Crystal & System & Functional & Remark & Result \\
\hline
melt-quenched amorphous InGaZnO4 (quench rate 270 K/ps) & O atom (bonded to 1 Ga and 2 Zn; to 1 In, 1 Ga and 2 Zn without the defect; 2.66 Å from the defect) at an O vacancy holding one H (charge -1; as H on metal; the missing O was bonded to 2 In and 2 Ga; nearest metals Ga at 1.8 Å, Ga at 2.3 Å, In at 2.5 Å, Zn at 3.4 Å and In at 3.5 Å) & DFT (r2SCAN) & not checked against measurements; a learned potential made the glass; the structure isn't a minimum in HSE06; it may ionize in a larger cell; metals trap two of the electrons, and in HSE06 such forms are almost never as stable as charge +1; includes a lasting rearrangement of the glass; without the cell's charged background, about 0.2 eV higher per unit of positive charge; with the core hole its sign may differ & initial-state contribution to the O 1s binding energy shift from the average over O atoms in the defect-free film -0.59 eV; O 1s BE shift (initial state only, same atom, defective minus pristine) -0.37 eV \\
neutral complex [Ti(SO3)(OH)2(H2O)2] in water & octahedral, singlet, ligand bound by 2 O; ligand, in any protonation state: sulfite & ωB97M-V/SMD//B3LYP-D4 with 12 explicit outer waters & - & Σq_IAO(outer H2O) 0.19 e \\